Simulation summary

clean W(110) vs. amorphous SiO₂ with 4.1 OH/nm², initial uptake of (cyclopentadienyl)tris(dimethylamido)hafnium after the inhibitor C6H6 (100 Pa; a full layer wherever it stays), precursor pressure of 10 Pa by transition-state theory on rev-vdW-DF2//r2SCAN+rVV10 (no better than guessing on published processes) (remark: this method missed its lab check on sticking probabilities; first steps on ideal surfaces, not a film's selectivity; one patch of a glass that a learned potential made; the slab has a lower form; this approach missed its lab check on selectivity; uptake on W(110) is rough) → log10[uptake rate on W(110) / uptake rate on SiO₂] at 150 °C -18.7, log10[uptake rate on W(110) / uptake rate on SiO₂] at 250 °C -17.2, log10[uptake rate on W(110) / uptake rate on SiO₂] at 350 °C -16.1